Computed values

crystal & case & method & remark & C–F bond length [angstrom] & C–N bond length to the surface [angstrom] & C–Al bond length to the surface [angstrom] & z coordinate relative to the highest non-hydrogen atom of the slab without adsorbate [angstrom] \\
\hline
clean (10$\bar{1}$0)-oriented AlN surface & C atom (bonded to 2 F, and to N and Al of the surface) of intact adsorbed CF2, 1.08 nm⁻² coverage & r2SCAN+rVV10 & at best metastable, as a reacted form is lower & 1.39 & 1.50 & 2.14 & 1.2 \\